| compound | space group | method | resistivity times mean free path along worst axis [×10⁻¹⁶ Ω m²] |
|---|---|---|---|
| Ag₄Ga₂Zn | Immm | r2SCAN | 12.3 |